Crystal	Symmetry	Functional	Elastic constant C33 [GPa]	Elastic constant C44 [GPa]	Poisson's ratio (Hill average)	Longitudinal speed of sound in a polycrystal [km/s]	Transverse speed of sound in a polycrystal [km/s]	Elastic Debye temperature [K]
BaTaNO2	P4mm	DFT-PBEsol	140.6	105.4	0.230	5.609	3.322	455.9